Simulation summary

With r²SCAN+U, we obtain for Mo2O13P3 [P2_1/c] a hole effective mass along the c axis of 1.6 mₑ.